Simulation summary

At the r2SCAN level, LaSc2Ga3 in No. 123 (under biaxial strain of +0.8% in the (001) plane) shows a unit-cell parameter a of 3.496 Å, a c of 10.45 Å, a crystallographic density Dx of 5.693 g/cm^3, a mean nearest-neighbour (NN) spacing of 2.966 Å, a minimum distance from Ga to its nearest neighbors of 2.900 Å and a distance from Ga to its farthest first-shell neighbor of 3.496 Å.
According to r2SCAN, ordered Ga0.2Al0.8P in No. 119 has a unit-cell parameter a of 3.873 Å, a c of 27.34 Å, a crystallographic density Dx of 2.693 g/cm^3 and a mean nearest-neighbour (NN) spacing of 2.370 Å.